Calculated properties

| Compound | Symmetry | System | Method | Remark | Surface formation energy [J/m^2] |
|---|---|---|---|---|---|
| cubic rhodium metal (Rh) | Fm-3m, cubic | (3 3 1) facet | PBE | - | 2.37 |
| LaNi2Si2 | I4/mmm | (001) surface, no spin | r²SCAN | - | 1.51 |
| orthorhombic RbNaPd4P4 | Pmc21, orthorhombic | (1 0 0) facet | r²SCAN | - | 0.32 |
| tetragonal AcRh2Ge2 | I4/mmm, tetragonal | (0 0 1) facet | r²SCAN | - | 1.08 |
| tetragonal Ir2BeB2 | I4/mmm, tetragonal | (0 0 1) facet | PBE | - | 2.71 |
| tetragonal ThCoSi | I41md, tetragonal | (1 1 0) facet | r²SCAN+rVV10 | - | 1.73 |
| hexagonal zirconium monotelluride (ZrTe) | P-6m2, hexagonal | (11-22) facet | r²SCAN+rVV10 | - | 1.41 |
| WPt | P4/mmm | (110) surface | PBE | - | 2.64 |
| Ca3La8N9H2 | C2/m | (010) surface | r²SCAN+rVV10 | - | 0.80 |
| rhombohedral MgTiN2 | R-3m, rhombohedral | (10-14) facet | r²SCAN | - | 1.21 |
| L12 NbRh3 | - | (2 2 1) facet | r²SCAN+rVV10 | - | 3.14 |
| cubic uranium trisilicide (USi3) | Pm-3m, cubic | (2 1 1) facet | r²SCAN | - | 1.76 |
| orthorhombic LaCoSn2 | Cmcm, orthorhombic | (1 3 0) facet, non-spin-polarized | r²SCAN+rVV10 | perhaps lowered by a distortion | 1.33 |
| tetragonal La5Si3 | I4/mcm, tetragonal | (0 0 1) facet, different surface termination | PBE | - | 0.76 |
| alpha-pentatantalum trisilicide | I4/mcm, tetragonal | (1 1 1) facet | r²SCAN | - | 2.51 |
| orthorhombic SrAuIn | Pnma, orthorhombic | (2 1 0) facet | r²SCAN+rVV10 | - | 0.84 |
| monoclinic Cs3TeI | P21/m, monoclinic | (0 0 1) facet | r²SCAN+rVV10 | - | 0.14 |
| cubic Ir2BeSi | Fm-3m, cubic | (3 3 1) facet | PBE | - | 1.78 |
| hexagonal BTO (BaTiO3) | P63/mmc, hexagonal | (10-12) facet | r²SCAN+rVV10 | - | 1.32 |
| monoclinic SbO(PO4) | C2/c, monoclinic | (1 1 -2) facet | r²SCAN+rVV10 | - | 1.29 |
| hexagonal barium disilicide (BaSi2) | P6/mmm, hexagonal | (20-21) facet | PBE | - | 0.47 |
| monoclinic BaTeI | C2/m, monoclinic | (2 0 -1) facet | rev-vdW-DF2 | - | 0.23 |
| B2 ScPt | Pm-3m | (110) surface | r²SCAN+rVV10 | - | 1.50 |
| orthorhombic LaThAu | Pnma, orthorhombic | (1 0 1) facet | r²SCAN+rVV10 | - | 1.13 |
| Hf2Pd | I4/mmm | (001) surface | PBE | - | 1.59 |
| cubic Ca2IrIn | Fm-3m, cubic | (1 0 0) facet | PBE | - | 0.29 |
| Cs2W3P3 | P-6m2 | (10-10) surface | PBE | - | 0.29 |
| Ca3SiO | Pm-3m | (110) surface, another cut | r²SCAN | may be polar | 1.50 |
| beta-hafnium nitride bromide | - | (0001) facet | r²SCAN+D4 | - | 0.09 |
| rhombohedral Y2Rh3Ge | R-3m, rhombohedral | (01-12) facet | r²SCAN+rVV10 | - | 1.82 |
| tetragonal BaAgP | P4/nmm, tetragonal | (0 0 1) facet | r²SCAN+rVV10 | - | 0.42 |
| orthorhombic Pd2B | Pnnm, orthorhombic | (1 0 1) facet | r²SCAN+rVV10 | - | 1.98 |